First-principles data

Q: What does r2SCAN meta-GGA give for tetragonal PtAu (P4/mmm)?
A: The ρ is 19.87 g/cc, the average nearest-neighbor distance ⟨dNN⟩ is 2.818 angstrom, the Pt–neighbour distance averaged over the 12 closest atoms is 2.852 angstrom and the Au–neighbour distance averaged over the 12 closest atoms is 2.852 angstrom.